Crystal, Symmetry, System, Theory, Enthalpy of dissolution per Pt atom [eV], Heat of solution of platinum at its solubility limit [eV], Volume change per Pt solute atom [Å³]
NbFeSi2, Pbam, dilute Pt solute, r2SCAN, -0.91, 0.29, 5.2
Hf3CN2, Immm, dilute Pt solute, r2SCAN, 2.50, 3.35, 17.4
Ti6CN, P-31c, dilute Pt solute, r2SCAN, -0.20, 2.58, 13.9
CoIr3, I4/mmm, dilute Pt solute, r2SCAN, 0.00, 0.47, 1.1
Hf2N, P42/mnm, dilute Pt solute, r2SCAN, 1.66, 4.29, 22.0
Nb4GaC2, Cmcm, dilute Pt solute, r2SCAN, -0.66, 0.53, 2.7
Ir2B, P63/mmc, dilute Pt solute, r2SCAN, 0.12, 0.38, 1.1
D03 Ta3W, Fm-3m, dilute Pt solute, PBEsol, -1.82, 0.01, -1.8